* 4H-SiC, Zn substitutional on Si, 4H polytype, silicon h site, -1 charge state with 1 unpaired spin, defect density 1e20 cm⁻³, without electron-phonon scattering: PBEsol (partly with r2SCAN force constants) + T-matrix and Boltzmann transport (remark: the same calculation in r2SCAN missed its lab check on dopants that give free carriers; the defect's scattering is probably a little low; leaves out scattering by the defect's spin or reorientation; rough, as its electronic state depends on the k-points; sensitive to a small gap between the defect's levels) mean phonon-defect scattering rate from the force-constant change alone (2 THz) 0.37 ns⁻¹, mean phonon-defect scattering rate from the force-constant change alone (3 THz) 1.9 ns⁻¹, mean phonon-defect scattering rate from the force-constant change alone (4 THz) 6.7 ns⁻¹, mean phonon-defect scattering rate from the force-constant change alone (6 THz) 55 ns⁻¹, mean phonon-defect scattering rate from the force-constant change alone (8 THz) 140 ns⁻¹, mean phonon-defect scattering rate from the force-constant change alone (12 THz) 96 ns⁻¹